[vdW-DF2] CoCp(CO)2 adsorbed on bare W(110), coverage 0.88 per nm², reacted: split into CoC6H5O (on W) and CO (on W), 1 Co-C bond opened (remark: the same calculation in r2SCAN+rVV10 missed its lab check; other products may be lower): reactive adsorption energy from the gas (negative if exothermic) = -3.05 eV
[ωB97M-V//r²SCAN+rVV10] O3 adsorbed on Ge(100)-(2×1), with one H on each dimer atom, coverage 0.78 per nm², reacted: O3H (with H from the surface, on Ge) (remark: not checked against measurements; other products may be lower): reactive adsorption energy from the gas (negative if exothermic) = -3.11 eV
[rev-vdW-DF2] Ta(NMe2)5 adsorbed on bare Rh(111), coverage 1.01 per nm², reacted: split into TaC8H24N4 (on Rh) and C2H6N (on Rh), 1 Ta-N bond opened (remark: the same calculation in r2SCAN+rVV10 missed its lab check; other products may be lower): reactive adsorption energy from the gas (negative if exothermic) = -2.31 eV
[RPBE-D3//r²SCAN+rVV10] GaEt3 adsorbed on hydroxylated rutile SnO2(110), with 4.7 terminal OH and 4.7 bridging OH per nm², coverage 0.78 per nm², reacted: split into GaC4H10 (on O) and C2H5 (on O), 1 Ga-C bond opened (remark: not checked against measurements; electrons probably enter the slab's conduction band, so it's sensitive to the cell and method; depends on the slab's thickness; other products may be lower): reactive adsorption energy from the gas (negative if exothermic) = -1.67 eV
[RPBE-D3//r²SCAN+rVV10] ZnMe2 adsorbed on hydroxylated bixbyite In2O3(111), with 3.4 bridging OH per nm², coverage 0.56 per nm², reacted: split into ZnCH3 (on O) and CH3 (on O), 1 Zn-C bond opened (remark: not checked against measurements; electrons probably enter the slab's conduction band, so it's sensitive to the cell and method; other products may be lower): reactive adsorption energy from the gas (negative if exothermic) = -1.17 eV
[r²SCAN+rVV10] Si2H6/NiSi(010), clean surface, Pnma setting (b shortest), coverage 0.89 per nm², reacted: split into Si2H4 (on Ni) and 2 × H (on Si), 2 Si-H bonds opened (remark: not checked against measurements; the thin slab distorts; the surface is metastable, as it has a lower form; other products may be lower): reactive adsorption energy from the gas (negative if exothermic) = -2.77 eV
[r²SCAN+rVV10] WF6 adsorbate on the Ti-terminated face of bare TiN(111), coverage 1.08 per nm², reacted: split into WF4 (on Ti) and 2 × F (on Ti), 2 W-F bonds opened (remark: this method missed its lab check; the slab's magnetism is unchecked; the slab's magnetism is probably much exaggerated; other products may be lower): reactive adsorption energy from the gas (negative if exothermic) = -7.34 eV
[RPBE-D3//r²SCAN+rVV10] SiMe3Cl adsorbed on hydroxylated monoclinic HfO2(001), with 7.6 bridging OH per nm², coverage 0.95 per nm², reacted: split into SiC3H9 (on O) and Cl (on Hf), 1 Si-Cl bond opened (remark: not checked against measurements; other products may be lower): reactive adsorption energy from the gas (negative if exothermic) = -0.94 eV
[r²SCAN+rVV10] NF3 adsorbate on non-crystalline SiO2 with an areal density of 4.1 Si-CH3 groups per nm², coverage 0.69 per nm², reacted: split into CH3NF2 (with CH3 from the surface, unbound) and F (on Si), 1 F-N bond opened (remark: not checked against measurements; one small patch, and a learned potential made the glass; other products may be lower): reactive adsorption energy from the gas (negative if exothermic) = -3.46 eV
[HSE06-D3//r²SCAN+rVV10] trisilylamine adsorbed on bare monoclinic ZrO2(-111), coverage 0.75 per nm², reacted: split into SiH3 (on O) and Si2NH6 (on Zr), 1 Si-N bond opened (remark: not checked against measurements; other products may be lower): reactive adsorption energy from the gas (negative if exothermic) = -2.81 eV
[RPBE-D3//r²SCAN+rVV10] HBr on clean InP(110), coverage 0.68 per nm², reacted: split into Br (on In) and H (on P), 1 Br-H bond opened (remark: the same calculation in r2SCAN+rVV10 missed its lab check; other products may be lower): reactive adsorption energy from the gas (negative if exothermic) = -1.42 eV
[rev-vdW-DF2//r²SCAN+rVV10] EtSH adsorbed on bare amorphous InGaZnO4, coverage 0.86 per nm², reacted: split into C2H5S (on Zn) and H (on O), 1 S-H bond opened (remark: not checked against measurements; one small patch, and a learned potential made the glass; other products may be lower): reactive adsorption energy from the gas (negative if exothermic) = -1.99 eV
[vdW-DF2] Hf(NMe2)4 adsorbed on Mo(110), with half a layer of O in threefold hollows (2×1), coverage 0.89 per nm², reacted: split into HfC6H18N3 (on Mo and O) and C2H6N (on Mo), 1 Hf-N bond opened (remark: not checked against measurements; other products may be lower): reactive adsorption energy from the gas (negative if exothermic) = -2.51 eV
[r²SCAN+rVV10] SiCl4(ads) on a-Ta2O5, OH site density 4.7 /nm², coverage 0.79 per nm², reacted: split into SiCl3 (on O) and Cl (unbound), 1 Si-Cl bond opened (remark: not checked against measurements; one small patch, and a learned potential made the glass; the surface is metastable, as it has a lower form; other products may be lower): reactive adsorption energy from the gas (negative if exothermic) = -1.79 eV
[ωB97M-V//r²SCAN+rVV10] HF on hydroxylated h-La2O3(0001) (10.0 OH/nm²), coverage 0.83 per nm², reacted: split into F (on La) and H (on O), 1 F-H bond opened (remark: not checked against measurements; one of several forms of this termination; the surface is metastable, as it has a lower form; other products may be lower): reactive adsorption energy from the gas (negative if exothermic) = -1.64 eV
[r²SCAN+rVV10] HfCl4 adsorbed on fluorinated β-Ga2O3(010), with 2.9 terminal F and 8.7 bridging F per nm², coverage 0.73 per nm², reacted: split into HfCl3 (on F and Ga) and Cl (on Ga), 1 Hf-Cl bond opened (remark: not checked against measurements; the surface is metastable, as it has a lower form; other products may be lower): reactive adsorption energy from the gas (negative if exothermic) = -2.49 eV